First-principles data

Formula & Symmetry & Case & Method & Remark & Relaxation volume (charge +1, Fermi level at the valence band top) [Å³] & Relaxation volume (charge +1, Fermi level at the conduction band bottom) [Å³] \\
\hline
orthorhombic HfO$_2$ & Pca2$_1$ & $\mathrm{N_{O}}$–$\mathrm{N_{O}}$ center, minimum-energy configuration at every charge state & r2SCAN meta-GGA & not checked against measurements & 5.6 & 7.4 \\